DFT results

## Ni3Pd2 in R-3m
r2SCAN meta-GGA results
remark: the magnetic order is undecided
magnetization M: 0.6 μB per atom

## hexagonal CrN2Ta in P63/mmc
r2SCAN meta-GGA results
magnetization M: 0.0 μB per atom